Relaxed structures from a DFT study of the etch step (*Ge)2(*GeF)GeF + F(g) → (*Ge)(*GeF)GeF2 + *Ge• (F• breaking the Ge-Ge back bond) on Ge(100)-(2×1), with one F on each dimer atom

They can include metastable forms and reference structures, such as a clean host or a free molecule. Learned potentials proposed many of the starting structures, and made any amorphous part.

A slab (F9Ge56H16, net moment 1 μB), relaxed in r2SCAN+rVV10 with the first 32 atoms held:
81
Lattice="11.3135 0 0 0 11.3135 0 0 0 25" pbc="T T F"
H 3.677 0.848 6.007
H 9.331 0.846 6
H 4.808 1.98 6.007
H 10.467 1.982 6
H 0.846 3.674 6
H 6.505 3.677 6.007
H 1.982 4.811 6
H 7.637 4.808 6.007
H 3.674 6.503 6
H 9.334 6.505 6.007
H 4.811 7.639 6
H 10.465 7.637 6.007
H 0.848 9.334 6.007
H 6.503 9.331 6
H 1.98 10.465 6.007
H 7.639 10.467 6
Ge 2.828 0 6.937
Ge 8.485 0 6.937
Ge 0 2.828 6.937
Ge 5.657 2.828 6.937
Ge 2.828 5.657 6.937
Ge 8.485 5.657 6.937
Ge 0 8.485 6.937
Ge 5.657 8.485 6.937
Ge 1.414 1.414 8.352
Ge 7.071 1.414 8.352
Ge 4.243 4.243 8.352
Ge 9.899 4.243 8.352
Ge 1.414 7.071 8.352
Ge 7.071 7.071 8.352
Ge 4.243 9.899 8.352
Ge 9.899 9.899 8.352
Ge 11.296 0.02 9.759
Ge 2.814 2.846 9.757
Ge 8.504 2.815 9.756
Ge 0.009 5.645 9.76
Ge 5.638 5.677 9.761
Ge 2.845 8.472 9.754
Ge 8.47 8.494 9.76
Ge 5.679 11.289 9.764
Ge 4.245 1.416 11.1
Ge 7.079 4.25 11.098
Ge 9.89 7.066 11.119
Ge 1.416 9.902 11.098
Ge 9.899 1.419 11.234
Ge 1.411 4.24 11.223
Ge 4.227 7.068 11.233
Ge 7.07 9.876 11.24
Ge 2.832 0.005 12.479
Ge 5.664 2.852 12.478
Ge 8.473 5.651 12.511
Ge 0.005 8.488 12.476
Ge 0.011 2.834 12.683
Ge 2.818 5.659 12.687
Ge 5.633 8.47 12.701
Ge 8.489 11.3 12.667
Ge 1.491 1.383 14.01
Ge 6.992 1.43 13.972
Ge 4.331 4.231 13.997
Ge 9.863 4.292 14.026
Ge 7.102 7.008 14.046
Ge 1.343 7.118 14.02
Ge 9.965 9.858 13.995
Ge 4.175 9.951 14.023
Ge 0.527 10.811 15.247
Ge 5.121 0.524 15.254
Ge 3.383 2.353 15.256
Ge 8.072 3.174 15.26
Ge 10.772 6.193 15.285
Ge 9.006 7.999 15.262
Ge 2.289 9.006 15.25
Ge 6.722 5.228 15.735
F 5.317 5.202 16.744
F 8.661 2.558 16.769
F 8.593 8.61 16.826
F 5.596 0.099 16.864
F 2.895 2.732 16.871
F 7.922 5.846 16.869
F 11.26 5.752 16.884
F 2.733 8.582 16.87
F 0.084 11.236 16.865

A slab (F9Ge56H16, net moment 1 μB), relaxed in r2SCAN+rVV10 with the first 32 atoms held:
81
Lattice="11.3135 0 0 0 11.3135 0 0 0 25" pbc="T T F"
H 3.677 0.849 6.007
H 9.331 0.846 6
H 4.808 1.98 6.007
H 10.467 1.982 6
H 0.846 3.674 6
H 6.505 3.677 6.007
H 1.982 4.811 6
H 7.637 4.808 6.007
H 3.674 6.503 6
H 9.334 6.505 6.007
H 4.811 7.639 6
H 10.465 7.637 6.007
H 0.849 9.334 6.007
H 6.503 9.331 6
H 1.98 10.465 6.007
H 7.639 10.467 6
Ge 2.828 0 6.937
Ge 8.485 0 6.937
Ge 0 2.828 6.937
Ge 5.657 2.828 6.937
Ge 2.828 5.657 6.937
Ge 8.485 5.657 6.937
Ge 0 8.485 6.937
Ge 5.657 8.485 6.937
Ge 1.414 1.414 8.352
Ge 7.071 1.414 8.352
Ge 4.243 4.243 8.352
Ge 9.899 4.243 8.352
Ge 1.414 7.071 8.352
Ge 7.071 7.071 8.352
Ge 4.243 9.899 8.352
Ge 9.899 9.899 8.352
Ge 11.291 0.02 9.758
Ge 2.818 2.845 9.76
Ge 8.503 2.814 9.756
Ge 0.002 5.648 9.764
Ge 5.639 5.673 9.757
Ge 2.846 8.469 9.752
Ge 8.472 8.492 9.761
Ge 5.676 11.299 9.758
Ge 4.254 1.422 11.116
Ge 7.091 4.264 11.103
Ge 9.878 7.058 11.141
Ge 1.414 9.898 11.09
Ge 9.889 1.413 11.235
Ge 1.404 4.236 11.222
Ge 4.251 7.082 11.226
Ge 7.07 9.891 11.221
Ge 2.82 0.001 12.473
Ge 5.727 2.823 12.49
Ge 0.009 8.486 12.48
Ge 8.455 5.652 12.554
Ge 11.3 2.833 12.679
Ge 2.798 5.693 12.653
Ge 5.655 8.491 12.684
Ge 8.475 11.301 12.675
Ge 4.13 4.032 13.878
Ge 1.416 1.323 13.996
Ge 9.836 4.259 14.039
Ge 1.349 7.119 14.03
Ge 4.169 9.94 13.997
Ge 9.962 9.861 13.996
Ge 7.025 1.439 14.052
Ge 7.08 7.025 14.084
Ge 5.116 0.487 15.249
F 5.076 4.884 15.248
Ge 10.768 6.171 15.239
Ge 9.021 7.983 15.195
Ge 3.283 2.21 15.261
Ge 2.301 9.002 15.252
Ge 0.508 10.77 15.26
Ge 8.09 3.193 15.405
Ge 6.919 5.398 16.003
F 8.871 2.468 16.779
F 2.898 2.79 16.846
F 8.588 8.377 16.835
F 5.544 0.067 16.876
F 11.175 5.771 16.878
F 2.762 8.584 16.87
F 0.097 11.225 16.879
F 6.077 5.638 17.487
